First-principles data

r2SCAN+rVV10 gives an O atom (in a molecule with no bond to the surface; bonded to C; accepting an H bond from O) of intact adsorbed tBuCOOH on SiO2(101) (α-cristobalite, OSiMe3: 2.4 nm⁻², OH: 2.4 nm⁻²) (coverage 0.61 per nm²) (remark: one of several forms of this termination; at best metastable, as a reacted form is lower) a d(O–C) of 1.22 angstrom, an acceptor···H separation in the H bond accepted from O–H of 1.92 angstrom and a height h above the top non-H atom of the adsorbate-free slab of -1.1 angstrom. r2SCAN+rVV10 predicts that an O atom (in C9H21O3Ti; bonded to C and Ti; accepting an H bond from O; one of 2 alike) of the adsorbed product of the step O-H* + Ti(OiPr)4 → O-Ti(OiPr)3* + iPrOH on a-HfO2 (6.7 OH/nm²) (coverage 0.84 per nm²) (remark: one small patch, and a learned potential made the glass; the product may have lower forms) has a d(O–C) of 1.41 angstrom, a d(O–Ti) of 1.89 angstrom, an acceptor···H separation in the H bond accepted from O–H of 1.77 angstrom and a height h above the top non-H atom of the adsorbate-free slab of 0.5 angstrom.